DFT results

[PW6B95-D3(BJ)//ωB97X-D3(BJ)] gas-phase oxidative addition of H2O to Rh(Me-amd)(CO)2 to give RhH(Me-amd)(OH)(CO)2, Me-amd: N,N'-dimethylacetamidinate (remark: the same calculation in ωB97M-V missed its lab check on transition metals' reaction enthalpies; a species has a lower, rearranged form): molar reaction enthalpy ΔrH at T = 298 K = 100.6 kJ/mol
[ωB97M-V/C-PCM//B3LYP-D4 with no outer waters and a literature proton hydration energy] aqueous equilibrium [Ce(C5H7O2)(H2O)6]³⁺ + H2O ⇌ [Ce(C5H7O2)(OH)(H2O)6]²⁺ + H⁺, ligand, in any protonation state: acetylacetonate (remark: the same calculation in ωB97M-V/SMD missed its lab check): acidity constant pK_a at 25 °C = -15.4
[r2SCAN with semicore states] amorphous In-Ga-Zn oxide (In:Ga:Zn = 1:3:2), O atom (bonded to 2 In and 1 Ga at 1.86 to 2.15 Å), defect-free, quenched sample 8 (remark: such values missed their lab check; a learned potential made the glass): nuclear quadrupole coupling constant C_Q of ¹⁷O = 4.81 MHz
[r2SCAN+rVV10] amorphous Si4O5N2, reaction Si-O + H2 → Si-H + H-O of one molecule with one Si-O bond, at one 1.69 Å bond picked for a low transition state, with the attacked Si bonded to 3 N and 1 O, and the leaving O to 2 Si at an angle of 94° to the bond, with the molecule beside it, before it reacts (remark: a learned potential made the glass): Bader charge on the attacked Si atom = 3.09 e, Bader charge of the leaving oxygen = -1.61 e, q_Bader(attacking H of the molecule) = 0.02 e, atoms-in-molecules (AIM) net charge of the transferred hydrogen = -0.01 e
[LAK on r2SCAN geometries] amorphous ternary oxide containing gallium and zinc in a mole ratio of 1 to 5, Ga atom (bonded to 4 O at 1.80 to 1.93 Å), defect-free, melt-quenched sample 7 (remark: such values missed their lab check; a learned potential made the glass): ⁷¹Ga QCC (C_Q) = 34.4 MHz
[r2SCAN] monoclinic ZrO2 (P21/c), Ga on Zr's site next to interstitial F, charge -2, on the O site with 3 Zr at 2.05 to 2.16 Å (remark: such values missed their lab check, which had only other elements): initial-state Zr 3d BE shift vs. pristine bulk (one atom, 2.0 Å from defect center) = -0.15 eV, initial-state Zr 3d BE shift vs. pristine bulk (one atom, 2.1 Å from defect center) = -0.26 eV, initial-state Zr 3d BE shift vs. pristine bulk (one atom, 3.5 Å from defect center) = -0.06 eV, initial-state Zr 3d BE shift vs. pristine bulk (one atom, 3.9 Å from defect center) = -0.27 eV, initial-state Zr 3d BE shift vs. pristine bulk (one atom, 4.5 Å from defect center) = -0.50 eV
[r2SCAN] a-InGaZnO (In:Ga:Zn = 5:1:6), O atom (bonded to 1 In and 3 Zn; 3.14 Å from the defect) at an O vacancy (charge 0; the missing O was bonded to 1 In and 3 Zn; nearest metals In at 1.8 Å, Zn at 1.9 Å, Zn at 2.1 Å, Zn at 2.7 Å and Zn at 3.7 Å) (remark: such values missed their lab check; a learned potential made the glass): nuclear quadrupole coupling constant C_Q of ¹⁷O = 1.86 MHz, asymmetry parameter η of the electric field gradient tensor = 0.89
[HSE06 ΔSCF on r2SCAN+rVV10 geometries] hydroxyl-covered wurtzite-type ZnO(0001) bearing 5.6 bridge-bonded OH groups per square nanometer, surface Zn atom (bonded to 4 O; 1.2 Å below the adsorbate-free surface's top heavy atom; one of 4 alike) beside reacted SiH2Cl2 (split into ClH2Si (on O) and Cl (on Zn)), θ = 0.92 nm⁻² (remark: its lab check passed, but had no case like this; the slab has an unscreened polarization field; the slab's own field lowers the top's lines by roughly 0.2 eV against the substrate's; other products may be lower): Zn 2p3/2 CLS relative to the substrate component = 0.37 eV
[RPBE] diffusion of the interstitial F along the (011) twin boundary in MnP-type NiSi (remark: not checked against measurements; some host atoms leave their sites in the lowest form): segregation energy referenced to the identical defect in bulk NiSi (negative values favor segregation) = -0.53 eV
[r2SCAN on HSE06 geometries] alpha-Al2O3, C_Al-Ge_Al pair, charge +1, spin 1/2, about C3 symmetry, nucleus: Al with 6 O at 1.79 to 2.16 Å, 3.14 Å from the atom with the most spin, mean of 3 alike (remark: the isotropic part lacks core polarization): isotropic hyperfine parameter a for ²⁷Al = 16.4 MHz, axial part b of the aluminum-27 hyperfine interaction (A∥ = A_iso + 2b) = 1.46 MHz
[r2SCAN] β-Si3N4 (P63/m), interstitial Fe, in its lowest form at each charge (remark: the supercell may bias an open shell's anisotropy; not checked against measurements): lowest principal value of the force dipole tensor at defect charge q = +2, Fermi level at the top of the valence band (positive when it dilates the crystal) = 1.6 eV, middle eigenvalue of the elastic dipole tensor, charge state +2, EF at the valence band maximum (positive for lattice expansion) = 3.5 eV, elastic dipole tensor, max. principal value (q = +2, EF at VBM, > 0 for expansion) = 4.9 eV
[r2SCAN on r2SCAN+rVV10 geometries] bare GaAs(110), Cl atom (bonded to Ga of the surface) of the adsorbed product of the step TiCl4 → TiCl3* + Cl*, coverage 0.74 per nm² (remark: the product may have lower forms): atoms-in-molecules (AIM) charge on Cl in the ground state = -0.61 e, net Bader charge of the core-ionized chlorine atom, core-hole charge included = 0.06 e, Bader electrons gained by the adsorbate upon core-hole creation (overestimates the charge transfer) = 0.25